| crystal | symmetry | method | gap slope with pressure [meV/GPa] | calculated gap slope with log volume [eV] | calculated least direct gap slope with log volume [eV] | log moment slope with log volume | hydrostatic bulk modulus [GPa] |
|---|---|---|---|---|---|---|---|
| FeScTeO6 | #102 | r²SCAN+U | 16.9 | -3.26 | -3.18 | 0.03 | 193 |